With r2SCAN, we obtain for an O atom (bonded to 3 In; to 4 In without the defect; 3.22 Å from the defect) at an O vacancy holding one H (charge +1; as H on metal; the missing O was bonded to 3 In and 1 Ga; nearest metals Ga at 2.0 Å, In at 2.3 Å, In at 2.4 Å, In at 2.5 Å and In at 2.9 Å) in amorphous 3:1:1 indium-gallium-zinc oxide (remark: not checked against measurements; a learned potential made the glass; without the cell's charged background, about 0.2 eV higher per unit of positive charge; with the core hole its sign may differ) an initial-state O 1s binding-energy shift (relative to its element's mean in the defect-free film) of -0.52 eV and an initial-state O 1s binding-energy shift (relative to the same atom without the defect) of -0.03 eV.